Simulation summary

* TiFeNiSi2 (I-4m2, no. 119): HSE bulk modulus B0 196 GPa
* CdSnAsSb (R3m, no. 160), +3% strain applied along the [0001] axis: GGA-PBEsol (remark: without LO-TO splitting) maximum zone-center phonon frequency (no LO-TO splitting) 214 cm⁻¹